* GdZnSbO (space group P4/nmm, tetragonal): r2SCAN atomic volume 20 Å3/atom